Calculated properties

wurtzite ZnO (P63mc), In_Zn-V_O associate, total magnetic moment 0 μB for q = +3 and 1 μB for q = +2, metastable configuration at q = +2; HSE06 (remark: one charge is never the lowest (negative U); the pair isn't bound at some charges; such values missed their lab check); Franck–Condon relaxation energy in charge state +3 after a vertical transition from charge state +2 1.42 eV
I transfer to the surface (SiH2I2* → SiH2I* + I*) on the Si-terminated Mo3Si(110) slab with a preadsorbed Cl layer of 8.9 atoms nm⁻², 1.35 nm² of surface per periodic cell; harmonic transition-state theory on RPBE//rev-vdW-DF2 (remark: the layer rearranges into a higher form than its reference, and a lower one may exist); lg(k_rev/s⁻¹) at 300 °C, site-normalised, unit coverages 1.8; log10 of the probability of reaction per impinging gas molecule at 300 °C, provided the layer does not block it -45.4